Simulation summary

1. Ti3NbO8 (Cmc21, No. 36): r2SCAN+U shifted to the HSE06 gap refractive index na at 589 nm 1.57, refractive index along the b axis at 589 nm 1.85, index of refraction along c at a wavelength of 589 nm 2.00
2. CaPdCuGe2 (I-4m2, No. 119): r²SCAN elastic constant C11 147 GPa, elastic constant C12 45.1 GPa, elastic constant C13 75.9 GPa, elastic constant C33 147 GPa, elastic constant C44 38.4 GPa, elastic constant C66 24.4 GPa
3. La4IrIn3 (P4/mmm, No. 123): r²SCAN unscreened Drude plasma energy 3.68 eV, lowest principal unscreened plasma frequency 2.57 eV, lowest volume plasmon energy Ep 11.56 eV, plasmonic figure of merit −ε′/ε″ at 633 nm 0.13, solar absorptivity of the opaque material 40 %, luminous transmittance of a 10 nm thick film 24 %
4. SrPt2Au10 (Fmmm): r²SCAN lightness in the CIE L*a*b* color space 79, CIELAB a* 0.00, CIE b* 5, metric chroma C*ab 5
5. ZrTaRu2Si2 (Pm, No. 6): r²SCAN elastic constant C11 373 GPa, elastic constant C12 191 GPa, elastic constant C13 147 GPa, elastic constant C22 302 GPa, elastic constant C23 175 GPa, elastic constant C33 380 GPa
6. Cu2ZrTe2Se (C2/m, No. 12): r²SCAN me* along b 0.40 mₑ, effective electron mass at 3° to the a* axis 1.2 mₑ, electron effective mass at 3° from the c axis 3.6 mₑ
7. Sc3Ni2Cu (P4/mmm, No. 123): r²SCAN ΔEf -0.40 eV/atom
8. Ti6Ir2In (C2/m, No. 12): r²SCAN lightness in the CIE L*a*b* color space 79, CIELAB a* -1, CIE b* 4, metric chroma C*ab 4
9. RbK(O2)3 (C2/m): r²SCAN mh* (∥ b) 1.4 mₑ, hole effective mass along the c axis 32 mₑ
10. YNi2Ir3 (P6/mmm): r²SCAN average atomic basin volume of yttrium from Bader analysis 14.3 Å3, average atomic basin volume of nickel from Bader analysis 11.5 Å3, average atomic basin volume of iridium from Bader analysis 18.8 Å3
11. Cs2RbRhCl6 (Fm-3m, No. 225): r2SCAN+rVV10 cesium electric field gradient (Vzz) 0.00 ×10²¹ V/m², rubidium electric field gradient (Vzz) 0.00 ×10²¹ V/m², rhodium electric field gradient (Vzz) 0.00 ×10²¹ V/m², chlorine electric field gradient (Vzz) 17.9 ×10²¹ V/m², EFG asymmetry (Cl) 0.00, Cl quadrupolar coupling magnitude 35.3 MHz
12. Ca5(BO3)3F (Cm, No. 8): GW (G₀W₀@r2SCAN) calculated minimum direct band gap 7.32 eV, quasi-particle pole strength at the valence band top 0.80, quasiparticle weight at the conduction band minimum 0.87
13. KCu2TcBr8 (P-1): r2SCAN+rVV10 Cu–Br nearest-neighbor distance 2.36 Å, Tc–Br nearest-neighbor distance 2.48 Å, K–Br nearest-neighbor distance 3.20 Å
14. La2Ir4GeAs3 (P-4m2): r²SCAN average atomic basin volume of lanthanum from Bader analysis 20.1 Å3, average atomic basin volume of iridium from Bader analysis 20.7 Å3, average atomic basin volume of germanium from Bader analysis 14.1 Å3, average atomic basin volume of arsenic from Bader analysis 16.3 Å3
15. Zr4RhSi (P4/mcc): r²SCAN cell volume per atom 19.6 Å³ per atom
16. CuInV4S8 (I-4m2, No. 119): r²SCAN average spin moment ms per V site including the moments it induces 1.94 μ_B
17. RbCd4As3 (R-3m): r2SCAN+rVV10 ε′(633 nm) 8.5, absorptive part ε2 of the complex permittivity for 633 nm light 8.3
18. MgGeS3 (P21/c, No. 14): r2SCAN+rVV10 shear modulus 12.3 GPa, Young modulus 30.4 GPa, Poisson coefficient 0.24, mass per unit volume 2.64 g/cm^3, B 15.1 GPa, A^U 4.4
19. MgAu2ZnAl (P3m1, No. 156): r²SCAN average Mg Bader charge 1.62 e, average Au Bader charge -1.85 e, average Zn Bader charge 0.41 e, average Al Bader charge 1.67 e
20. Ca5MgNi4 (C2/m, No. 12): r²SCAN Ni 3d orbital occupancy per atom 9.1, nickel 3d band centre (filled states only, Fermi level at zero) -1.63 eV
21. Sr2PtCuN (P4/mmm, No. 123): r²SCAN Cu quadrupolar coupling magnitude 50.6 MHz, highest pure quadrupole resonance frequency of copper 25.3 MHz, nitrogen electric field gradient (Vzz) 3.43 ×10²¹ V/m², EFG asymmetry (N) 0.00, N quadrupolar coupling magnitude 1.69 MHz, highest pure quadrupole resonance frequency of nitrogen 1.27 MHz
22. Rb3Sc2NpTe6 (C2/m, No. 12): r2SCAN+rVV10 ΔEf -1.45 eV/atom
23. ScZrPd3 (C2/m, No. 12): r²SCAN bare plasma frequency ωpl 3.28 eV, rms Fermi velocity ⟨v_F²⟩^(1/2) 3.79 ×10⁵ m/s, ρ·λ 19.6 ×10⁻¹⁶ Ω m², minimum plasma frequency 2.92 eV, largest principal value of ωp 3.75 eV, resistivity–mean free path product along the best axis 17.0 ×10⁻¹⁶ Ω m²
24. Y2FeIr2 (Immm, No. 71): r²SCAN cell volume per atom 19.8 Å³ per atom
25. SrRuIrGa2 (I-4m2, No. 119): r²SCAN average atomic basin volume of strontium from Bader analysis 17.9 Å3, average atomic basin volume of ruthenium from Bader analysis 20.7 Å3, average atomic basin volume of iridium from Bader analysis 23.9 Å3, average atomic basin volume of gallium from Bader analysis 16.8 Å3
26. Mn3CuAl4 (P4/mmm, No. 123): r²SCAN Mn 3d orbital occupancy per atom 5.8, manganese 3d band centre (filled states only, Fermi level at zero) -2.41 eV, Cu 3d orbital occupancy per atom 9.7, copper 3d band centre (filled states only, Fermi level at zero) -4.23 eV, Al 3p orbital occupancy per atom 2.5, aluminum 3p band centre (filled states only, Fermi level at zero) -3.96 eV
27. CrRh4 (I4/m, No. 87): r²SCAN absorptive part of the interband relative permittivity at 3 eV 22, absorptive part of the interband relative permittivity at 5 eV 5.0
28. Sr6Bi2PSe (P21/c, No. 14): r2SCAN+rVV10 selenium electric field gradient (Vzz) -4.65 ×10²¹ V/m², EFG asymmetry (Se) 0.85
29. SrCuZnSi2 (I-4m2): r²SCAN (remark: metallic, and in good metals electrons carry most of the heat) bulk-to-shear modulus ratio 1.33, longitudinal speed of sound 5.73 km s⁻¹, shear sound velocity 3.51 km s⁻¹, mean sound speed 3.88 km s⁻¹, T_Debye 441 K, lower limit of lattice thermal conductivity 1.0 W m⁻¹ K⁻¹
30. metallic rhodium (P63/mmc, No. 194): r²SCAN (remark: metallic, and in good metals electrons carry most of the heat) electronic part of the thermal conductivity at room temperature derived from the electrical resistivity via the W–F law 92 W m⁻¹ K⁻¹, bulk-to-shear modulus ratio 1.98, longitudinal speed of sound 6.16 km s⁻¹, shear sound velocity 3.39 km s⁻¹, mean sound speed 3.77 km s⁻¹, T_Debye 469 K, lower limit of lattice thermal conductivity 1.3 W m⁻¹ K⁻¹; vs expt.: Rh (Fm-3m): longitudinal speed of sound 6 km/s, transverse speed of sound 3470 m/s; Rh (fcc, Fm-3m): Debye temperature 480 K
31. YMg2Au4Zn (R-3m): r²SCAN lightness in the CIE L*a*b* color space 83, CIELAB a* 4, CIE b* -3, metric chroma C*ab 5
32. La4Zr3O12 (P-1, No. 2): r²SCAN elastic constant C45 7.7 GPa, elastic constant C46 2.5 GPa, elastic constant C56 6.8 GPa